Calculated properties

Sr<sub>2</sub>CdGeO<sub>5</sub> in Pmm2, orthorhombic; DFT-r2SCAN; volume 15.4 Å³ per atom
CoPtCu2 in Cmmm; DFT-PBE; volume 12.9 Å³ per atom
TiTa<sub>3</sub>NbC<sub>5</sub> in R3m, rhombohedral, -2% uniaxial strain along [0001]; DFT-PBEsol; volume 10.7 Å³ per atom
CoAgC2 in Amm2; MACE-MPA-0 (machine-learned potential); volume 10.7 Å³ per atom